At the DFT (r2SCAN) level, B10 Ca1 Gd2 O19 (space group C2) shows a 5d orbital population per Gd atom (occupied states) of 1.1, an occupied Gd 5d band center relative to the valence band maximum of -2.83 eV, a 4f orbital population per Gd atom (occupied states) of 7.1, an occupied Gd 4f band center relative to the valence band maximum of -2.83 eV, a 2p orbital population per B atom (occupied states) of 1.1 and an occupied B 2p band center relative to the valence band maximum of -5.26 eV.
According to DFT (r2SCAN), Pd1 Sn1 Te1 (space group Pbca) has a 5s orbital population per Te atom (occupied states) of 1.8, a Te 5s-band center vs. EF (occupied states) of -11.54 eV, a 5p orbital population per Te atom (occupied states) of 4.2 and a Te 5p-band center vs. EF (occupied states) of -3.12 eV.
According to r2SCAN+rVV10, C11H18BNO5 (space group P21) has a 2p orbital population per O atom (occupied states) of 4.9, an occupied O 2p band center relative to the valence band maximum of -3.49 eV, a 2p orbital population per N atom (occupied states) of 3.6 and an occupied N 2p band center relative to the valence band maximum of -7.12 eV.
At the DFT (r2SCAN) level, In3 Mg1 Pd3 (space group R-3m) shows a 4d orbital population per Pd atom (occupied states) of 9.4, a Pd 4d-band center vs. EF (occupied states) of -3.43 eV, a 5s orbital population per In atom (occupied states) of 1.1, an In 5s-band center vs. EF (occupied states) of -6.28 eV, a 5p orbital population per In atom (occupied states) of 2.2 and an In 5p-band center vs. EF (occupied states) of -3.35 eV.
At the DFT (r2SCAN) level, Cu3Zn5 (space group Cmmm) shows a 3d orbital population per Cu atom (occupied states) of 9.8, a Cu 3d-band center vs. EF (occupied states) of -3.51 eV, a 3d orbital population per Zn atom (occupied states) of 10 and a Zn 3d-band center vs. EF (occupied states) of -7.94 eV.
According to DFT (r2SCAN), Al1 Mn2 Mo1 (space group P4/mmm) has a 3d orbital population per Mn atom (occupied states) of 5.7, a Mn 3d-band center vs. EF (occupied states) of -2.86 eV, a 4d orbital population per Mo atom (occupied states) of 5.4, a Mo 4d-band center vs. EF (occupied states) of -2.61 eV, a 3p orbital population per Al atom (occupied states) of 2.6 and an Al 3p-band center vs. EF (occupied states) of -3.45 eV.
According to r2SCAN+rVV10, Cs7 Fe4 S8 (space group Cc) has a 5p orbital population per Cs atom (occupied states) of 6.0, an occupied Cs 5p band center relative to the valence band maximum of -8.98 eV, a 3d orbital population per Fe atom (occupied states) of 6.4, an occupied Fe 3d band center relative to the valence band maximum of -3.19 eV, a 3p orbital population per S atom (occupied states) of 5.1 and an occupied S 3p band center relative to the valence band maximum of -2.61 eV.
According to DFT (r2SCAN), Ba1 Cu3 (space group P6₃/mmc) has a 5p orbital population per Ba atom (occupied states) of 6.0, a Ba 5p-band center vs. EF (occupied states) of -14.07 eV, a 3d orbital population per Cu atom (occupied states) of 9.8 and a Cu 3d-band center vs. EF (occupied states) of -2.90 eV.
At the DFT (r2SCAN) level, Ag8 In1 Zn2 (space group C2/m) shows a 4d orbital population per Ag atom (occupied states) of 9.9, an Ag 4d-band center vs. EF (occupied states) of -5.07 eV, a 3d orbital population per Zn atom (occupied states) of 10, a Zn 3d-band center vs. EF (occupied states) of -7.72 eV, a 5s orbital population per In atom (occupied states) of 1.5 and an In 5s-band center vs. EF (occupied states) of -5.86 eV.
At the r2SCAN+rVV10 level, In5Bi2 (space group C2/m) shows a 5s orbital population per In atom (occupied states) of 1.4, an In 5s-band center vs. EF (occupied states) of -4.61 eV, a 5p orbital population per In atom (occupied states) of 1.7, a 6s orbital population per Bi atom (occupied states) of 1.8, a Bi 6s-band center vs. EF (occupied states) of -10.62 eV and a 6p orbital population per Bi atom (occupied states) of 3.0.
According to DFT (r2SCAN), Ag1 O6 V2 (space group C2/c) has a 4d orbital population per Ag atom (occupied states) of 9.3, an occupied Ag 4d band center relative to the valence band maximum of -2.79 eV, a 3d orbital population per V atom (occupied states) of 2.9, an occupied V 3d band center relative to the valence band maximum of -3.75 eV, a 2p orbital population per O atom (occupied states) of 4.8 and an occupied O 2p band center relative to the valence band maximum of -2.88 eV.
According to DFT (r2SCAN), MgRuGa2 (space group P21/c) has a 4d orbital population per Ru atom (occupied states) of 7.7, a Ru 4d-band center vs. EF (occupied states) of -2.23 eV, a 4s orbital population per Ga atom (occupied states) of 1.1, a Ga 4s-band center vs. EF (occupied states) of -6.75 eV, a 4p orbital population per Ga atom (occupied states) of 2.3 and a Ga 4p-band center vs. EF (occupied states) of -3.50 eV.